Simulation summary

r²SCAN+rVV10 run on H4P2Sr3 (C2/m) finished: ρ = 3.14 g/cm^3, cohesive energy Ec = 3.29 eV atom⁻¹
r²SCAN+rVV10 run on CsIr4Al3Ge (P4/nmm) finished: ρ = 10.95 g/cm^3, D(EF) = 0.209 per eV per atom
r²SCAN+rVV10 run on BiClO3Se (Pnma) finished: ρ = 6.05 g/cm^3, energy above the lowest-energy combination of other phases = 16 meV atom⁻¹, cohesive energy Ec = 3.65 eV atom⁻¹
r²SCANh run on indium molybdenum oxide In31MoO32 (P4mm) finished: ρ = 6.01 g/cm^3, energy above the lowest-energy combination of other phases = 29 meV atom⁻¹
r2SCAN meta-GGA run on strontium magnesium tantalate (Sr3MgTa2O9) (P21/c) finished: ρ = 6.87 g/cm^3, energy above the lowest-energy combination of other phases = -55 meV atom⁻¹, cohesive energy Ec = 6.56 eV atom⁻¹
r2SCAN meta-GGA run on Ag14AlSn intermetallic (Amm2) finished: ρ = 9.77 g/cm^3, energy above the lowest-energy combination of other phases = 35 meV atom⁻¹, cohesive energy Ec = 2.92 eV atom⁻¹, D(EF) = 0.24 per eV per atom
r2SCAN meta-GGA run on AsLiO6Te (P42nm) finished: ρ = 5.76 g/cm^3, energy above the lowest-energy combination of other phases = 33 meV atom⁻¹, cohesive energy Ec = 3.98 eV atom⁻¹
r2SCAN meta-GGA run on calcium manganese arsenide CaMn2As2 (P-3m1) finished: ρ = 4.62 g/cm^3, energy above the lowest-energy combination of other phases = -117 meV atom⁻¹, cohesive energy Ec = 3.77 eV atom⁻¹
r2SCAN meta-GGA run on Be27PoS26 (R3m) finished: ρ = 2.66 g/cm^3, energy above the lowest-energy combination of other phases = 75 meV atom⁻¹, cohesive energy Ec = 4.46 eV atom⁻¹
r2SCAN meta-GGA run on BiNbSi (P4/nmm) finished: ρ = 9.33 g/cm^3, energy above the lowest-energy combination of other phases = 214 meV atom⁻¹, cohesive energy Ec = 4.68 eV atom⁻¹, D(EF) = 0.28 per eV per atom
r2SCAN meta-GGA run on palladium telluride Pd3Te2 (Ibam), nonmagnetic calculation finished: ρ = 9.53 g/cm^3, cohesive energy Ec = 3.71 eV atom⁻¹, D(EF) = 0.59 per eV per atom; vs experiment: Pd3Te2 (Rh3Te2 type, Cmcm): density = 9.87 g/cm³ (X-ray density, X-ray diffraction)
HSE06 hybrid DFT run on CaMg15O16 (Pmmm) finished: ρ = 3.58 g/cm^3, energy above the lowest-energy combination of other phases = 29 meV atom⁻¹
r²SCAN+rVV10 run on pyrite-type CdSe2 finished: ρ = 6.13 g/cm^3, energy above the lowest-energy combination of other phases = 21 meV atom⁻¹, cohesive energy Ec = 2.70 eV atom⁻¹
r2SCAN meta-GGA run on AlB2Fe2 MAB phase finished: ρ = 5.88 g/cm^3, cohesive energy Ec = 5.37 eV atom⁻¹, D(EF) = 0.131 per eV per atom
r2SCAN meta-GGA run on lithium bismuth selenide LiBiSe2 (Fd-3m) finished: ρ = 6.37 g/cm^3, energy above the lowest-energy combination of other phases = -14 meV atom⁻¹, cohesive energy Ec = 3.05 eV atom⁻¹
r²SCAN+rVV10 run on Ac3BaSbTe3 (P4/mmm) finished: ρ = 7.10 g/cm^3, energy above the lowest-energy combination of other phases = 13 meV atom⁻¹, cohesive energy Ec = 4.81 eV atom⁻¹, D(EF) = 0.36 per eV per atom
r2SCAN meta-GGA run on BeAl2C2 (P63/mmc) finished: ρ = 2.85 g/cm^3, energy above the lowest-energy combination of other phases = 132 meV atom⁻¹, cohesive energy Ec = 5.35 eV atom⁻¹
r2SCAN meta-GGA run on Al2MgO24Si10 (P1) finished: ρ = 1.84 g/cm^3, energy above the lowest-energy combination of other phases = 90 meV atom⁻¹, cohesive energy Ec = 6.32 eV atom⁻¹
r2SCAN meta-GGA run on potassium iron antimonide KFe12Sb6 (P-31m) finished: ρ = 7.05 g/cm^3, cohesive energy Ec = 3.79 eV atom⁻¹, D(EF) = 0.649 per eV per atom
r²SCAN+rVV10 run on BaClMgSb (R-3m) finished: ρ = 4.11 g/cm^3, energy above the lowest-energy combination of other phases = 27 meV atom⁻¹, cohesive energy Ec = 3.75 eV atom⁻¹
r²SCAN+U run on aluminum tantalum molybdenum oxide Al3TaMo4O20 (P-1) finished: ρ = 4.07 g/cm^3, energy above the lowest-energy combination of other phases = 139 meV atom⁻¹
r2SCAN meta-GGA run on La3Fe2Sb6 (P21/m) finished: ρ = 6.92 g/cm^3, energy above the lowest-energy combination of other phases = 50 meV atom⁻¹, cohesive energy Ec = 4.11 eV atom⁻¹, D(EF) = 0.34 per eV per atom
r²SCAN+U run on CoLu6O24V5 (Imm2) finished: ρ = 6.20 g/cm^3, energy above the lowest-energy combination of other phases = 102 meV atom⁻¹
r²SCAN+rVV10 run on cesium thorium iridium germanide CsThIr3Ge3 (P4/nmm) finished: ρ = 9.90 g/cm^3, energy above the lowest-energy combination of other phases = 63 meV atom⁻¹, cohesive energy Ec = 5.87 eV atom⁻¹, D(EF) = 0.39 per eV per atom